Calculated properties

| Crystal | Symmetry | System | Functional | Result |
|---|---|---|---|---|
| Ni2GeSi | Pmc21 | - | RPBE | N(E) within ~0.4 eV of EF 0.332 states/eV per atom |
| Ba3Sc2O6 | I4/mmm, #139 | (1 0 1)-oriented surface, film 12.1 angstroms in thickness | HSE06 | computed bandgap 3.95 eV |
| ScInSi2O7 | C2, #5 | Sc_i[0] defect, 33 atoms per supercell | LAK | net spin magnetisation per cell 1 μ_B; maximum atom-resolved spin moment 0.449 μ_B |
| Sb2Te3 | Pnma, #62 | V_Te[0] defect (site 2 of 3), 40 atoms per supercell | PBE+D3(BJ) | mean radial displacement of the defect's first coordination shell (positive outward) -0.051 Å; maximum host-atom displacement Δr_max 0.188 Å |
| zinc-blende Sn0.5Si0.5 | - | - | SevenNet-0 (machine-learned potential) | average volume per atom 27.7 Å3/atom |
| SrCaPBr | P4/mmm, #123 | (1 1 0)-oriented surface, film 12.3 angstroms in thickness | PBEsol | EA 2.88 eV |
| CaC2-I | - | (1 1 0)-oriented surface, film 8.1 angstroms in thickness | HSE06@PBE | computed minimum direct energy gap 3.342 eV |
| InAl5N3P3 | P1, #1 | - | PBEsol | average volume per atom 15.5 Å3/atom |